DFT results

- orthorhombic ordered Sc2In0.5Ga0.5 (Amm2, #38): r2SCAN density of states within about 0.4 eV of the Fermi level 1.109 states/eV per atom, highest zone-centre vibration of the computed cell 258.1 cm⁻¹
- MgSnBr6 (R-3), +3% biaxial strain in the (0001) plane, other dimensions held: GW (G0W0 from HSE06) calculated smallest direct gap 3.158 eV
- Sr2RhAl (R3m): PBEsol energy of formation -0.4 eV per atom
- tetragonal BaNaSb (P4/nmm, #129): PET-OMat-S (machine-learned potential) volume 36 Å³ per atom
- cubic Mn4ScTi (F-43m, #216), (111)-plane biaxial strain: -3%: PET-OMat-S (machine-learned potential) energy relative to the unstrained cell 15.57 meV/atom, mean in-plane stress, positive in tension -6.805 GPa
- triclinic GaOPSSe2 (P1, #1): TASK hole mass (harmonic mean over directions) 1.584 m_e
- Cs2SnHgCl6 (R-3): PET-OMAD-S (machine-learned potential) (remark: without LO-TO splitting) top optical phonon 228 cm⁻¹
- tetragonal MnNiSi4 (P4/mmm, #123): MACE-MPA-0 (machine-learned potential) elastic constant C44 86.54 GPa, Poisson's ratio (Hill average) 0.291, longitudinal speed of sound in a polycrystal 7.430 km/s, transverse speed of sound in a polycrystal 4.033 km/s, elastic Debye temperature 569.5 K